DFT results

*NH3 → *NH2 + *H on Ru(10-15) predosed with oxygen to 8.9 atoms nm⁻², 1.35 nm² cell by harmonic transition-state theory on RPBE//rev-vdW-DF2 (remark: the layer rearranges into a higher form than its reference, and a lower one may exist; the barrier may be too high, as the path starts above the reactants' lowest state; the search may have missed a lower arrangement of the layer) => log10 of the forward rate coefficient in s⁻¹ at 200 °C -1.6, log10 of the forward rate coefficient in s⁻¹ at 300 °C 1.0, log10 of the forward rate coefficient in s⁻¹ at 400 °C 2.8, log10 of the reverse rate constant in s⁻¹ at 300 °C, per site at unit coverages 3.6
O2* → 2 O* on EtCp-precovered Rh(111) (1.9 EtCp/nm²), 1.57 nm² cell by harmonic transition-state theory on r2SCAN+rVV10//rev-vdW-DF2 (remark: the same calculation in rev-vdW-DF2 missed its lab check on clean surfaces' barriers; the slab's lower magnetic state isn't used) => log10 of the forward rate coefficient in s⁻¹ at 200 °C 11.7, log10 of the forward rate coefficient in s⁻¹ at 300 °C 11.9, log10 of the forward rate coefficient in s⁻¹ at 400 °C 12.1, log10 of the reverse rate constant in s⁻¹ at 300 °C, per site at unit coverages -9.2
surface reaction (CH3)2NNH2_ads → N(CH3)2_ads + NH2_ads on Ir(111) with a F precoverage of 9.7 × 10¹⁴ atoms/cm², 1.03 nm² cell by harmonic transition-state theory on r2SCAN+rVV10//rev-vdW-DF2 (remark: the same calculation in rev-vdW-DF2 missed its lab check on clean surfaces' barriers; the barrier may be too low, as DFT didn't follow the whole path) => log10 of the forward rate coefficient in s⁻¹ at 200 °C 4.9, log10 of the forward rate coefficient in s⁻¹ at 300 °C 6.4, log10 of the forward rate coefficient in s⁻¹ at 400 °C 7.5, log10 of the reverse rate constant in s⁻¹ at 300 °C, per site at unit coverages 0.7
*CH4 → *CH3 + *H on Mo(321) predosed with carbon to 5.4 atoms nm⁻², 1.11 nm² cell by harmonic transition-state theory on RPBE//rev-vdW-DF2 (remark: the surface itself rearranges; the layer rearranges into a lower form than its reference; the layer has a lower arrangement that the search missed; counts from the reactant's rearranged layer) => log10 of the forward rate coefficient in s⁻¹ at 200 °C 9.4, log10 of the forward rate coefficient in s⁻¹ at 300 °C 10.0, log10 of the forward rate coefficient in s⁻¹ at 400 °C 10.4, log10 of the reverse rate constant in s⁻¹ at 300 °C, per site at unit coverages 0.1